{"compound": "bare (110)-oriented RuAl surface", "system": "ordered monolayer of the carboxylic acid C7HF5O2 (R-COOH → RCOO* + ½ H2, R = pentafluorophenyl), molecular coverage 3.19 nm⁻², 2 per periodic cell", "method": "BEEF-vdW on rev-vdW-DF2 geometries", "remark": "not checked against measurements; r2SCAN+rVV10's magnetism here may be an artefact", "ΔE_rxn per molecule (vs uncoated surface + gas, negative if favourable) [eV]": -1.50, "Φ_bare [eV]": 4.91}
{"compound": "monoclinic hafnia", "space_group": "P21/c, no. 14", "system": "defect pair of a substitutional niobium impurity at the hafnium site and a vacant oxygen site, charge -3, spin 1, on the O site with 3 Hf at a mean 2.08 Å, about C1 symmetry, nucleus: Nb with 4 O at 2.10 to 2.24 Å and 1 Hf at 2.78 Å, part of the defect and with the most spin", "method": "PBEsol on HSE06 geometries", "remark": "transition-metal guests' couplings missed their lab check; the ground state is unsure; the orbital term is left out, and may be large", "dipolar ⁹³Nb hyperfine coupling T (A∥ = A_iso + 2T) [MHz]": 22.6}
{"compound": "aqueous cleavage of the Ge-Si bond of Ge(OH)2-Si on an edge of a ten-atom cage cut from silicon and capped with H, as on a (100) face, with Si elsewhere (a cluster model of SiGe) by water", "system": "in neat water with 3 additional explicit waters, direct route without adduct formation", "method": "PBE0-D3(BJ)/SMD//B3LYP-D4", "remark": "this method missed its lab check", "G(reactant complex) − G(separated reactants) at 25 °C [kJ/mol]": 2.4, "G_rel of the intermediate after bond scission and attachment of a new group to the center (25 °C, reference: separated reactants) [kJ/mol]": 122.9, "ΔG of TS2 vs. separated reactants (H transfer, 25 °C) [kJ/mol]": 123.5, "relative Gibbs energy of the post-reaction complex (25 °C, separated reactants as zero) [kJ/mol]": 26.0}
{"compound": "HfZrO4", "space_group": "Cmmm", "system": "Se on O's site, on the 4j site with 2 Hf + 1 Zr neighbours at a mean 2.10 Å", "method": "r2SCAN", "nearest-neighbour Se–O distance, charge state +6 [Å]": 1.68, "Se displacement from the ideal lattice site, charge state +6 [Å]": 1.74, "nearest-neighbour Se–O distance, charge state +4 [Å]": 1.76, "Se displacement from the ideal lattice site, charge state +4 [Å]": 1.66, "nearest-neighbour Se–Zr distance, charge state 0 [Å]": 2.49, "Se displacement from the ideal lattice site, charge state 0 [Å]": 0.67}
{"compound": "B3-type GaN with cation-site occupancies of 16.7% Sr and 16.7% Hf", "system": "unstressed, disorder represented by a single Ga32Sr8Hf8N48 quasirandom cell", "method": "r²SCAN+rVV10", "V/N_cation [Å^3]": 26.44}
{"compound": "TiTaN2", "space_group": "I41/amd, no. 141", "system": "substitutional chromium impurity at the tantalum site, ordered alloy", "method": "RPBE on r²SCAN geometries", "remark": "not checked against measurements", "solution energy of Cr relative to bulk Cr and bulk Ta [eV]": 1.13}
{"compound": "aqueous SiH2-Ge on an edge of a ten-atom cage cut from silicon and capped with H, as on a (100) face, with Si elsewhere", "system": "before reaction begins at the bond denoted by the dash", "method": "B3LYP-D4/C-PCM", "Si-Ge bond distance (bond to the leaving group) [Å]": 2.395}
{"compound": "aqueous conversion of [Hf(C2H5O2)(OH)(H2O)6]²⁺ (dodecahedral, singlet, ligand bound by 1 alcohol O, protonated at alcohol O) to [Hf(C2H5O2)(OH)(H2O)5]²⁺ (pentagonal bipyramidal, singlet, ligand bound by 1 alcohol O, protonated at alcohol O)", "system": "balanced by liquid water; ligand, in any protonation state: ethylene glycol", "method": "LC-ωPBE-D3(BJ)/SMD//B3LYP-D4 with no outer waters", "remark": "not checked against measurements", "standard free energy change ΔG° at 25 °C [kJ/mol]": -14.0}